Computed values

[r²SCAN+D3(BJ)] HfZrTiSe6 (P312), at 1.5 GPa: cell parameter a = 6.360 Å, lattice parameter c = 5.975 Å, ρ = 6.279 g cm⁻³, mean distance to the closest neighbouring atom = 2.588 Å, shortest Ti nearest-neighbour distance = 2.569 Å, distance from Ti to its farthest first-shell neighbor = 2.569 Å
[r2SCAN] La4S2TeSeH4 (C2/m), +2.4% biaxial strain in the (001) plane: cell parameter a = 18.03 Å, lattice parameter b = 4.220 Å, lattice parameter c = 7.103 Å, ρ = 5.610 g cm⁻³, mean distance to the closest neighbouring atom = 2.616 Å, shortest La nearest-neighbour distance = 2.346 Å